compound, case, method, remark, BE(N 1s) relative to E_vac of the surface prior to adsorption (single-line experimental calibration) [eV]
"hydroxylated monoclinic HfO2(-111), with 2.3 terminal OH, 2.3 bridging OH and 2.3 H2O per nm²", "N atom (in C6H19HfN3; bonded to H, 2 C and Hf; donating an H bond to O) of reacted Hf(NMe2)4 (split into C6H19HfN3 (with H from the slab, on Hf and O) and C2H7N (with H from the slab, with no bond to the surface)), coverage 0.76 per nm²", PBEsol ΔSCF on r²SCAN+rVV10 geometries, "its lab check passed, but had no case like this; other products may be lower", 404.91